Computed values

At the HSE12 level, a Sr2In2Al(100) slab (C2/m) (10.4 Å thin film) shows a DOS within ~0.2 eV of E_F of 0.626 states/eV per atom. According to HSE06+D3(BJ), a 2D slab of Ti3Se2 (I4/mmm) (1-layer-thick film) has a DOS within ~0.2 eV of E_F of 0.274 states/eV per atom. At the DFT (r2SCAN) level, Fe3Pt2Ni (P4/mmm) shows a DOS within ~0.2 eV of E_F of 0.684 states/eV per atom, a near-E_F spin polarization of -59.36 % and a maximum local spin moment of 3.246 μB. At the DFT-PBEsol level, a HfTi2N2(010) slab (Immm) (4.1 Å thin film) shows a DOS within ~0.2 eV of E_F of 0.767 states/eV per atom.